Computed values

| Formula | Case | Theory | Remark | Zirconium 3d5/2 core-electron binding energy shift (ΔCEBE) from the same level in the substrate [eV] |
|---|---|---|---|---|
| hydroxylated monoclinic ZrO2 (-111) facet with 4.5 μ-OH groups per nm² | surface Zr atom (bonded to 7 O, and to F of the adsorbate; 1.6 Å below the adsorbate-free surface's top heavy atom) beside intact adsorbed WF6, surface concentration Γ = 0.75 nm⁻² | HSE06 ΔSCF on r2SCAN+rVV10 geometries | its lab check passed, but had no case like this; a bond of the surface opens; less sure for a transition metal in a compound | 0.50 |